Computed values

Calculations on L12 PtPd3 with BEEF-vdW yield a softest optical mode frequency at q = 0 (negative if unstable) of 125.2 cm⁻¹. With DFT (PBEsol), we obtain for intermetallic RuCu7 in P4/mmm a softest optical mode frequency at q = 0 (negative if unstable) of 122.9 cm⁻¹, a phonon resistivity ρ_ph perpendicular to c at T = 300 K of 20.15 μΩ·cm, a phonon-induced electrical resistivity in the c direction at 300 K of 20.81 μΩ·cm, a λ of 0.268 and an electronic mean free path at T = 300 K of 6.235 nm. With DFT (PBEsol), we obtain for Ag2CdGeTe4 in I-42m a softest optical mode frequency at q = 0 (negative if unstable) of 27.23 cm⁻¹. Calculations on CaB2Te4 in Cccm with SevenNet-0 (machine-learned potential) yield a softest optical mode frequency at q = 0 (negative if unstable) of 37.36 cm⁻¹.